Q: What does DFT (PBEsol) give for a neutral Na-site vacancy in BiF6Na (Fm-3m) (supercell of 32 atoms) (remark: doubtful)?
A: The M_tot per cell is 0.997 μ_B.

Q: What does PET-MAD-S 1.6 (machine-learned potential) give for AlB3N4 (P-6m2) (remark: doubtful: it includes the strain energy of another functional's geometry)?
A: The energy of mixing ΔE_mix (reference states: BN and AlN, both in space group P-6m2) is 641.2 meV atom⁻¹.

Task: estimate the HSE06@PBE result for Ge2N4Si (R3m).
Answer: calculated largest energy gap near the Fermi level 3.185 eV and calculated energy of the lowest unoccupied state relative to the highest occupied state 3.185 eV

Task: estimate the PET-MAD-S 1.6 (machine-learned potential) result for PbTa2SiC2Ge2 (P2).
Answer: shear modulus (VRH average) 25.73 GPa, VRH-averaged elastic modulus E 70.89 GPa, highest phonon frequency at q = 0 for the cell used in the calculation 780.7 1/cm, Hill-averaged Poisson ratio 0.378, longitudinal wave velocity of the polycrystalline aggregate 3.953 km/s and polycrystalline transverse sound velocity 1.754 km/s

Q: What does r2SCAN meta-GGA give for a (010) slab of ordered Mg0.5Zn0.5O (Cm) (t_film = 4.9 Å)?
A: The valence band maximum below the vacuum level is 5.76 eV.

Q: What does r2SCAN+D3(BJ) give for a sheet of Sb2S3 (R-3m) (1 layer)?
A: The electron affinity (EA) is 4.99 eV.

Q: What does rev-vdW-DF2 give for a free-standing 2D crystal of Bi2GeSe2Te2 (R3m) (1L) (remark: doubtful)?
A: The valence band maximum below the vacuum level is 4.65 eV.

Task: estimate the r2SCAN meta-GGA result for N-site F in CNTi2 (R-3m) (1 out of 7).
Answer: D(E) averaged from about 0.4 eV below to about 0.4 eV above E_F 0.320 states/eV per atom

Task: estimate the EAM (force field) result for a (110) slab of L10 AlTi (t_film = 9.9 Å).
Answer: surface energy γ 1.18 J/m2

Task: estimate the r2SCAN meta-GGA result for ordered Si0.5Ge0.5 (Pmma) (remark: doubtful: it includes the strain energy of another functional's geometry).
Answer: formation energy per atom 0.01 eV per atom

In the lab, OZn (P63mc) shows an electron affinity of 4.3 eV (n-type).
Q: What does WC give for a (100) slab of body-centered tetragonal OZn (t_film = 8.3 Å)?
A: The electron affinity (EA) is 4.09 eV.

Task: estimate the SevenNet-l3i5 (machine-learned potential) result for the (11-20) surface of Si2CGe (R3m) (6.9 Å film).
Answer: surface energy γ 0.76 J/m2

Task: estimate the DFT (PBE) result for Al4Cu2Ni (R3m).
Answer: D(E) averaged from about 0.2 eV below to about 0.2 eV above E_F 0.436 states/eV per atom

Task: estimate the DFT (PBE) result for a (11-20) slab of AuInPdSn (P3m1) (t_film = 6.3 Å).
Answer: work function Φ 4.37 eV

Task: estimate the vdW-DF result for 3R-CaSi2 (R-3m).
Answer: D(E) averaged from about 0.2 eV below to about 0.2 eV above E_F 0.225 states/eV per atom and avg. Fermi velocity v_F 3.944 10⁵ m/s

Task: estimate the DFT (PBEsol) result for the (11-20) surface of NaSbSeTe (R3m) (6.3 Å film).
Answer: calculated direct gap E_g,dir 0.635 eV

When CSi (R3m) is measured, the band gap is 3.0 eV (15R, indirect).
Task: estimate the PBE+D3(BJ) result for 15R-CSi.
Answer: calculated largest energy gap near the Fermi level 1.966 eV and calculated energy of the lowest unoccupied state relative to the highest occupied state 1.966 eV

Task: estimate the DFT (PBE) result for neutral antisite Al on the In sublattice in Al2InN4Sc (P2/m) (supercell of 32 atoms).
Answer: calculated largest energy gap near the Fermi level 1.893 eV and calculated energy of the lowest unoccupied state relative to the highest occupied state 1.893 eV

Task: estimate the PET-OMat-S (machine-learned potential) result for BaSSe (Cc).
Answer: volume 32.6 Å³/atom

Task: estimate the DFT (PBEsol) result for AgP2S6Sc (P-31c).
Answer: calculated E_gap 1.78 eV

Task: estimate the PET-MAD-S 1.6 (machine-learned potential) result for C6Si5Sn (Pm).
Answer: bulk modulus 197 GPa

Q: What does HSE06@PBE give for the (110) surface of Al2PAs (Pmn21) (3.4 Å film)?
A: The electron affinity (EA) is 2.75 eV.

Q: What does MACE-MPA-0 (machine-learned potential) give for CuFe (P4/mmm)?
A: The bulk modulus is 149 GPa.

Q: What does DFT (PBEsol) give for N-site O (site 1 of 2) in β-NaFeO2-type MgN2Si (1 out of 16) (remark: doubtful: it includes the strain energy of another functional's geometry)?
A: The substitutional energy is 0.37 eV.